DFT results

Formula	Symmetry	Case	Method	Remark	Result
cubic Y2O3	Ia-3, cubic	hydrogen-hafnium pair (H_i–Hf_Y), charge -1, spin 1/2, on the Y site with 6 O at a mean 2.28 Å, about C1 symmetry, nucleus: Y with 6 O at 2.27 to 2.36 Å, 3.81 Å from the atom with the most spin	r²SCAN on HSE06 geometries	-	integrated spin magnetization in the atom's Voronoi volume 0.130 electrons
WSi2	I4/mmm	Ir migration by the vacancy mechanism, starting from Ir on Si's site and a vacancy of Si, whose lowest pair has Ir moved to W's site, rich limits set by the pure elements or spontaneous vacancies, ignoring other compounds	DFT-r2SCAN	this method missed its lab check; may not be converged with the cell's size; an upper bound; sensitive to the numerical settings; diffusion in real samples may be far faster	activation energy for diffusion including vacancy formation in the tungsten-rich limit 1.90 eV; activation energy for diffusion including vacancy formation in the silicon-rich limit 2.37 eV
non-crystalline In–Ga–Zn oxide with [In]:[Ga]:[Zn] = 1:3:6	-	Ga atom (bonded to 4 O; 3.05 Å from the defect) at an O vacancy (charge 0; the missing O was bonded to 1 Ga and 3 Zn; nearest metals Zn at 1.5 Å, Ga at 2.2 Å, Zn at 2.4 Å, Zn at 2.6 Å and Ga at 3.1 Å)	DFT-r2SCAN	such values missed their lab check; a learned potential made the glass; it may ionize in a larger cell	⁷¹Ga quadrupolar coupling constant C_Q -16.0 MHz; quadrupole asymmetry parameter η 0.83
CuCl(110)	-	reaction Cu* + Cl* + C2H6(g) → Cu vacancy + Cu(C2H5)(g) + HCl(g) at a top Cu atom (originally bonded to 3 Cl), 1.60 nm² cell	HSE06-D3(BJ)//r²SCAN+rVV10	r2SCAN+rVV10 missed its lab check on which materials etch; the whole slab distorted, so it may not be the real surface	energy of the overall reaction per atom removed 4.51 eV
near-interface Ge dangling bond (three O neighbours) with an extra H, GeO2 on Ge(111)	-	at a depth of 5.9 Å in amorphous GeO2 from interface 2	DFT-HSE06	one site in one model; shallow levels aren't counted; a lower structure may be missing	most stable charge state over the full Ge bandgap 0.00 e
β-Si3N4(10-10) with NH2 and NH coverages of 4.5 and 4.5 nm⁻²	-	band of the antisymmetric N-H stretch of hydrogen-bonded NH2 bonded to Si (one mode per cell) at the reacting site after the step N-H* + SiMe3(NMe2) → N-SiMe3* + HNMe2, simulation cell of 1.3 nm²	DFT-PBEsol	not checked against measurements; the product may have lower forms	per-cell infrared absorption intensity for light polarized normal to the surface 13 km/mol
HfO2	Pca21	F on O's site next to Mg on Hf's site, in its lowest form at each charge	DFT-HSE06	not checked against measurements	relaxation volume at charge -1, Fermi level at the top of the valence band 1.0 Å^3; relaxation volume ΔV_rel of the -1 charge state, Fermi energy at the conduction band edge -0.4 Å^3; gradient of formation energy against tensile biaxial strain, (001) plane, charge -1, p-type limit (E_F at VBM) 12 meV/%; strain coefficient of the formation energy for uniaxial stress along [100], tension positive, charge state q = -1, E_F = VBM 17 meV/%
wurtzite AlN	P63mc	Si on Al's site next to a vacancy of N, charge +1, spin 1/2, about Cs symmetry, nucleus: N with 1 Si at 1.80 Å and 3 Al at 1.91 to 1.94 Å, 1.8 Å from the atom with the most spin	DFT-HSE06	-	a_iso(¹⁴N) 18.7 MHz; nitrogen-14 anisotropic hyperfine parameter (A∥ − a)/2 2.43 MHz; e²Qq/h (¹⁴N) 0.96 MHz; η 0.12; integrated spin magnetization in the atom's Voronoi volume 0.051 electrons; s-orbital spin population in the atom's PAW sphere 0.006 electrons
the aqueous cleavage of the Si-O bond of SiF-O at a corner of the prism Si6O9, on the edge between its two triangles, whose other corners bear H (a cluster model of SiO2) by acid hydrolysis with H3O⁺	-	3 further explicit waters, etchant at 1 mol/L, associative path	ωB97M-V/SMD//B3LYP-D4	this method missed its lab check; in ωB97M-V/SMD it lies below a neighboring minimum, so is no barrier from that side; probably too high, as the hydronium must stay beside the bond	TS3 free energy referenced to the free reactants (H transfer, 25 °C) 90.3 kJ/mol
monoclinic Ga2O3	-	gallium-site osmium (OsGa), charge +1, spin 1, on the Ga site with 6 O at a mean 2.00 Å, about Cs symmetry, nucleus: Ga with 4 O at 1.82 to 1.88 Å, 3.38 Å from the atom with the most spin, mean of 2 alike	r²SCAN on HSE06 geometries	the sign means little, as η is near 1	⁶⁹Ga quadrupole coupling constant -22.2 MHz
4H-SiC	-	vacancy-phosphorus pair (VSi–PSi), one Si(h) and one Si(k) site, total magnetic moment 3 μB in charge state 0 and 2 μB in charge state -1, metastable configuration for charge -1	DFT-r2SCAN	the spin is unsure; such barriers missed their lab check, and real ones can be far lower	classical activation energy for electron capture at charge 0, from the CC diagram 0.89 eV; Marcus barrier for electron capture in charge state 0 0.78 eV; classical h⁺ capture barrier (CCD curve crossing, q_initial = -1) 1.46 eV; Marcus-theory energy barrier to hole capture, initial charge -1 1.33 eV
ordered Hf0.5Zr0.5O2	Pc, monoclinic	vacancy-scandium pair (VO–ScHf), at an O site coordinated by 2 Hf and 2 Zr (mean distance 2.19 Å), magnetic moment 0 μB in charge state -1 and 1 μB in charge state -2	DFT-HSE06	the pair isn't bound at some charges; such values missed their lab check	relaxation energy in charge state -1, from the equilibrium geometry of charge state -2 0.81 eV; Huang–Rhys factor S for relaxation in charge state -1 from the geometry of charge state -2 19; effective harmonic phonon energy of the q = -1 potential energy curve in the -1/-2 configuration coordinate diagram 33 meV; effective harmonic phonon energy of the q = -2 potential energy curve in the -1/-2 configuration coordinate diagram 32 meV
aqueous oxidation of the Si-H bond of Si-H at a corner of a ten-atom cage cut from silicon and capped with H, as on a (111) face (a cluster model of silicon) by H2O2 with F⁻	-	stepwise oxidation mechanism, with 3 additional explicit waters, etchant as a preformed complex at 1 M	ωB97M-V/C-PCM//B3LYP-D4	this method missed its lab check; the change with temperature is unreliable	log10(k_Eyring/s⁻¹) per bond at 80 °C with 1 mol/L pre-associated etchant -7.5
GaInZnO4	R3m, rhombohedral	indium-site iridium (IrIn), ordered structure, neutral defects, concentration 1 × 10²⁰ cm⁻³, directionally averaged	HSE06 (partly with r²SCAN force constants) + T-matrix and Boltzmann transport	the same calculation in r2SCAN missed its lab check; the real, disordered material conducts heat much less well	κ_ph at T = 200 K 39.8 W m-1 K-1; κ_ph at T = 400 K 16.6 W m-1 K-1; κ_ph at T = 600 K 10.4 W m-1 K-1
the second transition state in the aqueous cleavage of the Si-Si bond of SiH(SiH3)F-SiH3 (a cluster model of silicon) by OH⁻ with N(CH3)4⁺	-	3 further explicit waters, etchant at 1 mol/L, its parts already together, associative path; at this point: Si-Si breaks and H transfer	B3LYP-D4/C-PCM	-	Si(central)–Si(leaving) bond length 3.681 Å; abs(ν_imag) 36 cm⁻¹
(-111) crystal plane of beta-phase ZrF4, as a surface	-	ligand transfer F* + Zn(C2H5)2 → C2H5* + ZnF(C2H5), which hands C2H5 to a top Zr atom (originally bonded to 6 F), cell area 1.80 nm²	HSE06-D3(BJ)//r²SCAN+rVV10	not checked against measurements; the product has a lower form	net reaction energy including product desorption, relative to the separated reactants 1.80 eV; desorption energy (E_des) of the gas-phase product 2.16 eV
bare Ta(110)	-	Cl atom (bonded to 3 Ta of the surface) of reacted SiMe3Cl (split into C3H9Si (on Ta) and Cl (on Ta)), coverage 0.81 per nm²	r²SCAN ΔSCF on r²SCAN+rVV10 geometries	not checked against measurements; other products may be lower	core-level Cl 2p3/2 binding-energy shift (relative to Cl bonded to Si in gaseous SiMe3Cl, after adding the adsorbate-free surface's work function) -0.63 eV; initial-state part of the Cl 2p3/2 shift (relative to Cl bonded to Si in gaseous SiMe3Cl, after adding the adsorbate-free surface's work function) 2.52 eV; final-state (screening) part of the Cl 2p3/2 shift (relative to Cl bonded to Si in gaseous SiMe3Cl, after adding the adsorbate-free surface's work function) -3.15 eV
lead-doped SiGe (F-43m) with a dopant concentration of 3.7×10²⁰ atoms/cm³ (1.56% of the germanium replaced)	-	ordered alloy supercell, periodic charge-neutral doping, pristine r2SCAN lattice constants, SOC not included	LAK on r²SCAN geometries	not checked against measurements	doped-to-undoped conduction band velocity ratio at the filling level for one electron per dopant, corrected for supercell band folding 1; spectral weight retained by the unfolded CB at the energy that one electron per dopant would fill it to 98 %; contribution of lead orbitals to the conduction band at the hypothetical Fermi surface for one electron per dopant 1.1 %; wavefunction weight of the undoped conduction band on the replaced atom, at the nominal Fermi level for one electron per impurity atom 0.8 %
a-In-Zn-O (cation ratio In:Zn = 2:1)	-	O atom (bonded to 3 In and 1 Zn; 3.83 Å from the defect) at interstitial H (charge -1; as a hydroxyl; nearest metals In at 2.4 Å, In at 2.6 Å, Zn at 2.7 Å, Zn at 2.7 Å and In at 2.8 Å)	DFT-r2SCAN	such values missed their lab check; a learned potential made the glass; it may ionize in a larger cell; metals trap two of the electrons, and in HSE06 such forms are almost never as stable as charge +1	¹⁷O C_Q 2.10 MHz; quadrupole asymmetry parameter η 0.53
a-In-Ga-O (cation ratio In:Ga = 1:5)	-	O atom (bonded to 4 Ga; to 3 Ga without the defect; 2.89 Å from the defect) at an O vacancy holding one H (charge -1; as H on metal; the missing O was bonded to 1 In and 2 Ga; nearest metals Ga at 1.7 Å, In at 1.9 Å, Ga at 2.1 Å, Ga at 3.1 Å and Ga at 3.6 Å)	LAK on r²SCAN geometries	such values missed their lab check; a learned potential made the glass; metals trap two of the electrons, and in HSE06 such forms are almost never as stable as charge +1	¹⁷O C_Q -2.65 MHz
amorphous SiO2 slab bearing 4.1 OH per square nanometer of surface	-	band of the symmetric Si-O stretch of O bonded to Mo and Si (mixed with the Si-O stretch of O bonded to Mo and Si; Mo-O stretch of O bonded to Mo and Si; one mode per cell) at the reacting site after the step O-H* + (O)2MoCl3* → (O)3MoCl2* + HCl (earlier: MoCl5 binds at O-H and loses Cl as HCl, then the grafted group loses Cl as HCl to another O-H), simulation cell of 1.5 nm²	rev-vdW-DF2	not checked against measurements; one small patch, and a learned potential made the glass; the product may have lower forms	per-cell infrared absorption intensity for light polarized normal to the surface 270 km/mol
bilayer of α-In2Se3-type Ga2Te3 (fourfold side down) in AbBcA BcCaB stacking	-	anion positions in capital letters, lowest atomic plane first	rev-vdW-DF2	not checked against measurements; rough, as the gap is nearly or fully closed; a layer's own planes slip at some shifts, so it may keep its form only by symmetry; a negative gap means that bands overlap	calculated band gap -0.1 eV
reaction 2 Ni(PF3)4(g) + 27 [Al(CH3)2Cl]2(g) + 57/2 H2(g) → Ni2Al3(s) + 24 Al(CH3)2F(g) + 27 Al(CH3)Cl2(g) + 33 CH4(g) + 8 PH3(g)	-	-	r²SCAN+rVV10//rev-vdW-DF2	this method missed its lab check, putting depositions too far uphill	reaction energy (electronic) -1.62 eV; Δ_rG at 200 °C, p_i = 1 bar for every gas -29.41 eV; Δ_rG at 300 °C, p_i = 1 bar for every gas -35.31 eV; Δ_rG at 400 °C, p_i = 1 bar for every gas -41.02 eV
α-Al2O3	R-3c	C on Al's site next to Ca on Al's site, charge -3, spin 1/2, about C1 symmetry, nucleus: Al with 3 O at 1.77 to 1.86 Å and 1 C at 2.04 Å, 2.04 Å from the atom with the most spin	DFT-HSE06	the sign means little, as η is near 1	²⁷Al quadrupolar coupling constant 6.24 MHz; η 0.96
pristine Cu(111)	-	C atom (bonded to 3 H and O; one of 2 alike) of intact adsorbed SiMe2(OMe)2, adsorbed at an areal density of 1.14/nm²	RPBE ΔSCF on r²SCAN+rVV10 geometries	not checked against measurements; the hole is probably overscreened in this small cell	core-level C 1s binding-energy shift (relative to C bonded to 3 H and O in gaseous SiMe2(OMe)2, after adding the adsorbate-free surface's work function) -0.77 eV
a-In-Zn-O (cation ratio In:Zn = 1:5)	-	O atom (bonded to 1 In and 3 Zn at 1.88 to 2.15 Å), defect-free, melt-quenched sample 6	DFT-r2SCAN	such values missed their lab check; a learned potential made the glass	¹⁷O C_Q 2.26 MHz; quadrupole asymmetry parameter η 0.87
pre-reaction complex of the gas-phase protolysis SiHCl(OH)2 + H2O → SiH(OH)3 + HCl	-	singlet spin state	PBE0-D3(BJ)//ωB97X-D3(BJ)	not checked against measurements	enthalpy at 298 K with respect to the infinitely separated reactants -29.2 kJ/mol
CH2OH adsorbed on Mo(110) precovered with 2.3 acac per nm²	-	1.75 nm² cell, acac: acetylacetonate	optB88-vdW//rev-vdW-DF2	the same calculation in rev-vdW-DF2 missed its lab check on clean surfaces; the layer has a lower arrangement that the search missed; the clean surface's cell may differ in width	E_ads − E_ads(clean surface), positive if weaker 0.56 eV
Pt3Ge2	Cmcm, orthorhombic	-	TASK	not checked against measurements; the lattice has imaginary phonons at 295 K in one or more functionals	S_F, summed over both spins 23.5 Å⁻²; ⟨v_F⟩ 8.11 ×10⁵ m/s; N(E_F) 0.321 states/(eV atom)
MgO	Fm-3m	Al on Mg's site next to a vacancy of Mg, charge -1, atom: Al with 6 O at 1.90 to 2.07 Å, part of the defect	PBEsol ΔSCF on r²SCAN geometries	such values missed their lab check, which had only other elements	Al 2p BE shift referenced to the aluminum-on-magnesium defect with charge +1 -0.83 eV
aqueous equilibrium [Pb(SO4)(H2O)3] + SO4²⁻ + H2O ⇌ [Pb(SO4)2(H2O)4]²⁻	-	ligand, in any protonation state: sulfate	PBE0-D3(BJ)/SMD//B3LYP-D4 with 12 explicit outer waters	the same calculation in ωB97M-V/SMD missed its lab check; the method's mean absolute error on like measurements is 3.3 log units	log K for binding at 25 °C 2.7
dissociation of one CH3CH(CH2)CH3 ligand from adsorbed Al(CH3CH(CH2)CH3)3, giving Al(CH3CH(CH2)CH3)2* and CH3CH(CH2)CH3*, on Al-terminated RuAl(100) at an Cl precoverage of 3.7 nm⁻²	-	A = 1.61 nm²	harmonic transition-state theory on RPBE//rev-vdW-DF2	may be too fast, as any rise to the separated fragments isn't counted; the reactant is unbound in this method, so this means little	log10 of the forward rate constant in s⁻¹ at 200 °C 7.8; log10 of the forward rate constant in s⁻¹ at 300 °C 8.8; log10 of the forward rate constant in s⁻¹ at 400 °C 9.5